Simulation summary

We ran DFT (PBEsol) on bulk diffusion of W in Ru (remark: the same calculation in r2SCAN missed its lab check) and found that its E_m of the substitutional W–Ru vacancy pair is 2.52 eV.